Q: What does r²SCAN+rVV10 give for a polar tetragonal (P4mm) BaTiO3(001) slab between the (001) faces of two short-circuited platinum electrodes (17 cation planes thick, ending in TiO2, fcc Pt strained to fit the film, abrupt single-domain model, with Sn in place of all the outermost cations at its top interface, polarized toward the top interface, reached by spontaneous reversal from the opposite polarity) (remark: not checked against measurements)?
A: The OOP polarization at E = 0 for the atomic configuration at the center of the film is 42.4 μC cm⁻², the displacement field D in the middle of the film is 44.1 μC cm⁻², the mid-film strain along the film normal, referenced to bulk with identical in-plane lattice constants is 0.9 % and the average out-of-plane polar cation–anion displacement in the bulk is 0.14 angstrom.

Task: estimate the HSE06 ΔSCF on r²SCAN+rVV10 geometries result for a C atom (in C2H6InO; bonded to 3 H and C) of the adsorbed product of the step O-InEt2* + H2O → O-InEt(OH)* + C2H6 (earlier: InEt3 binds at O-H and loses Et as C2H6) on hydroxylated wurtzite ZnO(0001), with 5.6 bridging OH per nm² (coverage 0.92 per nm²) (remark: its lab check passed, but had no case like this; the slab has an unscreened polarization field; the slab's own field lowers the top's lines by roughly 0.2 eV against the substrate's; the product may have lower forms).
Answer: C 1s core-level binding energy (CLBE, from the surface's pre-adsorption vacuum level, aligned to one measured peak) 288.80 eV

Q: What does HSE06 ΔSCF on r²SCAN geometries give for an O atom (neighbours Ga at 1.86 Å (which has 4 O), Zn at 1.93 Å (4 O), Ga at 1.96 Å (5 O); 3.63 Å from the defect) at an O vacancy holding one H (charge -1; as H on metal; the missing O was bonded to 2 Ga and 1 Zn; nearest metals Ga at 1.2 Å, Ga at 1.7 Å, Zn at 2.7 Å, Ga at 3.5 Å and Zn at 3.6 Å) in Ga-Zn-O in the amorphous phase (Ga:Zn at. ratio 1:1) (remark: not checked against measurements; a learned potential made the glass; metals trap two of the electrons; without the cell's charged background, about 0.2 eV higher per unit of positive charge)?
A: The O 1s BE shift vs. mean O BE of the defect-free film is -0.01 eV.

Q: What does r²SCAN+rVV10 give for layered hexagonal (held flat) AlN with Ca on 8.33% of the cation sites and Ti on 8.33% of the cation sites (clamped to the wurtzite phase's (0001) plane at +3% biaxial strain, one quasi-random Al40Ca4Ti4N48 cell)?
A: The CN_eff(Al) is 4.1, the mean bond length at Al sites is 1.909 angstrom, the CN_eff(Ca) is 4.8, the mean bond length at Ca sites is 2.183 angstrom, the CN_eff(Ti) is 4.6 and the mean bond length at Ti sites is 1.965 angstrom.

Q: What does DFT (r2SCAN) give for an added Mo atom in a-MgSiO3 (ensemble mean over amorphous models, lowest-energy site in each) (remark: not checked against measurements; a learned potential made the glass)?
A: The (+4/+3) defect level above the top of the valence band is 0.45 eV, the (+3/+1) defect level above the top of the valence band is 2.29 eV and the (+1/0) defect level above the top of the valence band is 3.26 eV.

Q: What does PBEsol on rescaled r²SCAN geometries give for Cl in an interstitial position in molybdenum carbide Mo2C (Pbcn, orthorhombic) (p(HCl) = p(H2) = 1 bar, assuming no compound formation) (remark: not checked against measurements; the lowest interstitial has a host atom off its site, which may take a high barrier to reach; in the undisturbed crystal it would dissolve less, bind to vacancies more strongly and perhaps move faster)?
A: The common logarithm of the equilibrium Cl-to-host atom ratio in solid solution at 100 °C is -82.4, the common logarithm of the equilibrium Cl-to-host atom ratio in solid solution at 400 °C is -48.2 and the common logarithm of the equilibrium Cl-to-host atom ratio in solid solution at 800 °C is -32.2.

Task: estimate the optB88-vdW//rev-vdW-DF2 result for Ni(CO)4 adsorbed on Ni-terminated δ-Ni2Si(100) (axes b < a < c) precovered with 13.4 Si per nm² (periodic surface cell of 1.05 square nanometres) (remark: the same calculation in rev-vdW-DF2 missed its lab check on clean surfaces; the surface itself rearranges; an adsorbed state may be short-lived; it may split as it lands).
Answer: adsorption energy difference from the bare surface (positive if weaker) 0.95 eV

Q: What does rev-vdW-DF2//r²SCAN+rVV10 give for the removal of one surface atom as YF3(g) on fluorinated bixbyite Y2O3(111), with 3.1 bridging F per nm², after adsorbing 4.1 HF per nm² (1.94 nm² cell) (remark: not checked against measurements; a rebuilt layer, which a real surface needn't reach; an upper bound)?
A: The removal energy at the easiest site found, with any ligands taken from the surface is 6.35 eV.

Task: estimate the hybrid DFT (HSE06) result for an As dangling-bond site (back-bonded to one As, one Ga and one In) with the As replaced by Se, near the Al2O3/As-terminated In0.5Ga0.5As(001) interface (in the In0.5Ga0.5As layer, 1.3 Å from its lower arsenic-terminated (001) boundary with Al2O3 (interface 2)) (remark: one site in one model).
Answer: net spin polarization N↑ − N↓ in charge state 0 0.00 Bohr magnetons, nearest-neighbor distance of the Se atom, to As, charge state 0 2.464 angstrom and IAO charge of the Se atom, charge state 0 -0.08 e

Q: What does HSE06 + one-dimensional multiphonon theory give for P substituting for Si adjacent to P substituting for Si in β-Si3N4 (spin-polarized, total moment 0 μB at charge state +2 and 1 μB at charge state +1) (remark: one charge is never the lowest (negative U); the pair isn't bound at some charges; such values missed their lab check badly, and real capture can be far faster)?
A: The σp(T = 300 K) for direct multiphonon capture of a hole at a defect of charge +1 is 9.8e-22 cm², the σp(T = 150 K) for direct multiphonon capture of a hole at a defect of charge +1 is 2.8e-23 cm², the σp(T = 450 K) for direct multiphonon capture of a hole at a defect of charge +1 is 9.3e-21 cm², the nonradiative hole capture coefficient at 300 K, direct multiphonon emission, for a centre initially in charge state +1 is 1.1e-14 cm³/s and the Ea(σp) near 300 K, q = +1 before capture is 0.14 eV.

Q: What does transition-state theory with Eckart tunneling on PBE0-D3(BJ)//ωB97X-D3(BJ) give for the vapor-phase conversion of MoBr4 to Mo(CH3N(CH3)NH)Br3 by protonolysis with (CH3)2NNH2 (byproduct HBr) (remark: the same calculation in ωB97M-V missed its lab check on rates; overstated, as the saddle lies below the reactants)?
A: The log₁₀ of the second-order rate constant (cm³ molecule⁻¹ s⁻¹) in the infinite-pressure limit at 100 °C is -13.3, the log₁₀ of the second-order rate constant (cm³ molecule⁻¹ s⁻¹) in the infinite-pressure limit at 200 °C is -13.6, the log₁₀ of the second-order rate constant (cm³ molecule⁻¹ s⁻¹) in the infinite-pressure limit at 300 °C is -13.8 and the log₁₀ of the second-order rate constant (cm³ molecule⁻¹ s⁻¹) in the infinite-pressure limit at 400 °C is -13.8.

Task: estimate the r²SCAN on HSE06 geometries result for Cu substituting for Sn in tetragonal rutile SnO2 (charge 0, spin 3/2, about C2v symmetry, nucleus: Sn with 6 O at 2.05 to 2.09 Å, 3.15 Å from the atom with the most spin, mean of 2 alike) (remark: the ground state is unsure; the isotropic part lacks core polarization).
Answer: Fermi contact term of the ¹¹⁹Sn hyperfine interaction 78.7 MHz and anisotropic ¹¹⁹Sn hyperfine coupling constant b (A∥ = a + 2b) -1.15 MHz

Q: What does HSE06 on r²SCAN geometries give for an O atom (bonded to 2 Ga; 3.95 Å from the defect) at an O vacancy (charge +2; the missing O was bonded to 3 Ga and 1 Zn; nearest metals Zn at 2.3 Å, Ga at 2.4 Å, Ga at 2.5 Å, Ga at 2.6 Å and Ga at 3.2 Å) in Ga-Zn-O in the amorphous phase (Ga:Zn at. ratio 5:1) (remark: such values missed their lab check; a learned potential made the glass; includes a lasting rearrangement of the glass; the sign means little, as η is near 1)?
A: The electric quadrupole coupling constant C_Q of the O-17 nucleus is 5.35 MHz.

Task: estimate the r²SCAN ΔSCF result for a Ga atom (neighbours O at 1.89, 1.95, 1.99 and 2.00 Å; H at 1.61 Å; nearest metal Zn at 3.04 Å; 1.61 Å from the defect) at interstitial H (charge -1; as H on metal; nearest metals Ga at 1.6 Å, Ga at 2.7 Å, Zn at 2.7 Å, Zn at 3.0 Å and Zn at 3.3 Å) in amorphous In-Ga-Zn oxide (In:Ga:Zn = 1:2:1) (remark: not checked against measurements; a learned potential made the glass; usually not the lowest form at this charge; without the cell's charged background, about 0.2 eV higher per unit of positive charge).
Answer: Ga 2p BE shift vs. mean Ga BE of the defect-free film -0.74 eV

Q: What does DFT (PBEsol) give for the band of the bend of OH bonded to Si (mixed with the motion of the slab's own bonds; Si-O stretch of OH bonded to Si; the 2nd highest in wavenumber of 3 such; one mode per cell) at the reacting site before the step O-H* + Hf(NEtMe)4 → O-Hf(NEtMe)3* + HNEtMe on amorphous SiO2 surface model (OH coverage = 4.1 nm⁻²) (slab model with a cell area of 1.5 nm²) (remark: not checked against measurements; one small patch, and a learned potential made the glass; less sure, as it couples to atoms that were held)?
A: The out-of-plane IR intensity per cell is 55 km/mol.

Q: What does r²SCAN+rVV10 give for (Ca, O)-codoped rock-salt Al0.75Sc0.25N with 2.08% of the cations replaced by Ca and 2.08% of the anions by O (zero stress, one Al35Sc12CaN47O special quasirandom structure (SQS)) (remark: the same calculation in HSE06 missed its lab check)?
A: The calculated E_gap (counting any defect levels) is 2.14 eV.

Task: estimate the r²SCAN ΔSCF result for Ir on Ti's site in rutile TiO2 (P42/mnm) (charge -1, atom: Ti with 6 O at 1.90 to 2.00 Å, 2.9 Å from the defect) (remark: such values missed their lab check, which had only other elements).
Answer: Ti 2p BE shift due to initial-state effects, relative to the perfect lattice -0.17 eV

Q: What does r²SCAN+rVV10 give for an N atom (in C4H13N2Si; bonded to 2 C and Si; one of 2 alike) of the adsorbed product of the step Si-H* + SiH(NMe2)3 → Si-SiH(NMe2)2* + HNMe2 on Si0.5Ge0.5(100)-(2×1):H with one H per dimer atom (coverage = 0.82/nm2) (remark: one random arrangement of the alloy; the product may have lower forms)?
A: The bonded N–C distance is 1.45 angstrom, the bonded N–Si distance is 1.72 angstrom and the vertical offset Δz from the highest non-H atom of the pre-adsorption surface is 2.7 angstrom.

Task: estimate the ωB97M-V/C-PCM//B3LYP-D4 with no outer waters result for the aqueous equilibrium [Cr(H2O)6]³⁺ + I⁻ ⇌ [CrI(H2O)5]²⁺ + H2O (remark: the same calculation in ωB97M-V/SMD missed its lab check).
Answer: log10 K_assoc at T = 25 °C 7.0

Task: estimate the hybrid DFT (HSE06) result for an N vacancy near the interface of SiO2 on the polar faces of Al0.25Ga0.75N (depth 5.8 Å in Al0.25Ga0.75N, interface 2 = N-polar (000-1) Al0.25Ga0.75N meeting SiO2, 2 Al + 2 Ga nearest neighbours) (remark: one site in one model; includes a wider rearrangement of the stack; this method missed its lab check).
Answer: thermodynamic transition level ε(0/-1) relative to the valence band maximum of amorphous SiO2 4.45 eV and EC − Et (0/-1, a-SiO2) 3.02 eV

Q: What does ωB97X-D3(BJ) give for gaseous NbF5(NHMe2)⁺ (doublet, in loosely held pieces, cation of: (dimethylamine)pentafluoroniobium)?
A: The shortest Nb–F interatomic distance is 1.821 angstrom and the Nb–N distance is 4.668 angstrom.

Q: What does DFT (r2SCAN) give for the fcc Cu Σ5(210)[001] symmetric tilt grain boundary with substitutional Zn (one Zn atom per 0.14 nm² of GB area, tension normal to the GB at 0 K, lateral lattice parameters fixed, 30-site bicrystal, minimum width 3.6 Å, GB spacing 12 Å, strain relative to the length of the clean bicrystal)?
A: The distance between the Cu-Zn neighbours that the load stretches most (at 0% strain) is 2.70 Å and the distance from the center of the largest void to the nearest nucleus at 0% strain is 2.0 angstrom.

Q: What does BEEF-vdW + harmonic transition-state theory on rescaled rev-vdW-DF2 geometries and vibrations give for outward N diffusion at Ti(0001) (1.9 N/nm², most stable site at 2.15–4.3 Å depth → most stable site at depth ≤ 2.15 Å) (remark: the same calculation in rev-vdW-DF2 missed its lab check; magnetic, but relaxed without spin)?
A: The common logarithm of the first-order rate constant (s⁻¹) at 200 °C is -9.5, the common logarithm of the first-order rate constant (s⁻¹) at 300 °C is -5.5 and the common logarithm of the first-order rate constant (s⁻¹) at 400 °C is -2.8.

Q: What does r²SCAN ΔSCF on r²SCAN+rVV10 geometries give for an O atom (bonded to O, and to As of the surface) of intact adsorbed O3 on clean GaAs(110) slab (coverage = 0.74/nm2) (remark: not checked against measurements; at best metastable, as a reacted form is lower; a bond of the surface opens)?
A: The oxygen 1s binding energy shift excluding final-state relaxation (measured from O bonded to one neighbouring O in O3 vapour) is -1.09 eV.

Task: estimate the LAK on r²SCAN geometries result for Si:O (Fd-3m, [O] = 3.9×10²⁰ cm⁻³, 0.781% of Si sites) (periodic neutral dopants on C2v sites, pristine r2SCAN cell, no SOC) (remark: not checked against measurements).
Answer: energy of the lowest VBM-derived level in the doped crystal relative to the undoped VBM -0.061 eV, spectral weight w of the lowest-lying state split from the VB edge 59 %, valence band edge shift due to doping (second split component from the bottom) 0.020 eV and spectral weight in the next-to-lowest level arising from valence band edge splitting 32 %

Task: estimate the ωB97M-V/SMD//B3LYP-D4 with no outer waters result for aqueous [Sn(C2H3N3)2(H2O)3]²⁺ (roughly square pyramidal, singlet, ligand bound by 2 ring N, protonated at ring N ×2; ligand, in any protonation state: 1,2,4-triazole).
Answer: lowest Wiberg bond order from Sn to the ligand's ring N 0.38, highest Wiberg bond order from Sn to the ligand's ring N 0.43, lowest Sn–O(H2O) WBI 0.14 and maximum tin–water bond order (Wiberg) 0.27

Q: What does r²SCAN+rVV10//rev-vdW-DF2 give for an adlayer of dmbd on Al/Ru-terminated RuAl(110) (1.01 nm² cell, dmbd: 2,3-dimethylbutadiene) (remark: not checked against measurements; a forced packing, past saturation; the slab's lower magnetic state isn't used)?
A: The adsorption energy per adsorbate averaged over the adlayer, 3.9 per square nanometre, negative if bound is -1.10 eV.

Q: What does r²SCAN+rVV10 give for the band of the rock of CH3 bonded to three Ru (mixed with the torsion of CH3 bonded to three Ru; the higher in wavenumber of 2 such; one mode per cell) at the reacting site after the step SiMe3* → SiMe2* + Me* (earlier: SiMe3(NMe2) dissociates at its bond to NMe2) on bare ruthenium (0001) substrate (slab model with a cell area of 1.0 nm²) (remark: the product may have lower forms)?
A: The contribution of the assigned motion to the band is 61 %.

Q: What does PBEsol on HSE06 geometries give for Li in an interstitial position adjacent to Sn substituting for Hf in monoclinic HfO2 (P2_1/c, monoclinic) (charge 0, spin 1/2, about C1 symmetry, nucleus: O with 3 Hf at 2.15 to 2.23 Å and 1 Sn at 2.17 Å, 2.17 Å from the atom with the most spin) (remark: this charge is never the stable one)?
A: The ¹⁷O A_iso is -49.6 MHz, the anisotropic ¹⁷O hyperfine coupling constant b (A∥ = a + 2b) is -9.44 MHz, the oxygen-17 quadrupole coupling constant (QCC) is -1.43 MHz and the Voronoi spin population of the atom is 0.071 electrons.

Task: estimate the G0W0@ωB97X-D3(BJ)//ωB97X-D3(BJ) result for gaseous Se(NEt2)(OH) (name: (diethylamido)(hydroxo)selenium).
Answer: binding energy of occupied level 13, counted from the highest, with levels of like energy grouped 16.7 eV and binding energy of occupied level 14, counted from the highest, with levels of like energy grouped 18.9 eV

Task: estimate the HISS result for a Ga vacancy defect adjacent to Ca substituting for Ga in monoclinic Ga2O3 (4-fold O-coordinated Ga site (mean distance 1.84 Å) and 6-fold O-coordinated Ga site (mean distance 2.00 Å), total magnetic moment 2 μB for q = 0 and 1 μB for q = -1) (remark: the same atoms are lower as another defect; such values missed their lab check).
Answer: vertical photoluminescence energy for electron capture at charge 0 1.58 eV and vertical photoionisation energy for electron release from charge state -1 4.40 eV

Q: What does harmonic transition-state theory on rev-vdW-DF2 give for the reaction IrCp(CO)2* → IrCp(CO)* + CO* on Ir(211) precovered with 5.5 H per nm² (1.82 nm² cell) (remark: this method missed its lab check on clean surfaces' barriers; an adsorbate's ring lies on the surface, and has nearly left its metal; may be too fast, as any rise to the separated fragments isn't counted)?
A: The 200 °C forward rate constant, log10(k/s⁻¹) is 12.4, the 300 °C forward rate constant, log10(k/s⁻¹) is 12.5 and the 400 °C forward rate constant, log10(k/s⁻¹) is 12.6.